Calculated properties

Na₈CeSi₆O₁₈ (space group R3̄m)
functional: HSE
electronic permittivity: 2.57
refractive index: 1.60
birefringence: 0.016
reflectance below the gap: 0.054
electronic polarisability: 34.6 Å³ per formula unit

CsH3P2O6 (space group P-1)
functional: HSE
electronic permittivity: 2.35
refractive index: 1.53
birefringence: 0.027
reflectance below the gap: 0.044
electronic polarisability: 12.7 Å³ per formula unit

Ag₂MgSiTe₄ (space group I4̄2m)
functional: r2SCAN and r2SCAN+rVV10
electronic permittivity: 7.99
ionic permittivity: 1.84
refractive index: 2.83
birefringence: 0.156
reflectance below the gap: 0.228
electronic polarisability: 41.2 Å³ per formula unit

Cs2CdP2O7 (space group Pnma)
functional: HSE
electronic permittivity: 2.41
refractive index: 1.55
birefringence: 0.021
reflectance below the gap: 0.047
electronic polarisability: 17.4 Å³ per formula unit

Cu₂Ta₄O₁₁ (copper tantalum oxide) (space group C2/c)
functional: r²SCAN
electronic permittivity: 5.86
ionic permittivity: 57.3
refractive index: 2.42
birefringence: 0.144
reflectance below the gap: 0.173
electronic polarisability: 30.8 Å³ per formula unit

K2PbBe2F8 (space group R-3m)
functional: HSE
electronic permittivity: 2.23
refractive index: 1.49
birefringence: 0.002
reflectance below the gap: 0.039
electronic polarisability: 12.0 Å³ per formula unit

KBiF6 (space group Ia-3)
functional: r²SCAN
remark: has imaginary modes
electronic permittivity: 2.09
refractive index: 1.44
birefringence: 0.000
reflectance below the gap: 0.033
electronic polarisability: 8.72 Å³ per formula unit
highest polar longitudinal frequency: 589 cm-1

Zn3V2O8 (space group C2/c)
functional: HSE
electronic permittivity: 3.79
refractive index: 1.95
birefringence: 0.018
reflectance below the gap: 0.103
electronic polarisability: 18.3 Å³ per formula unit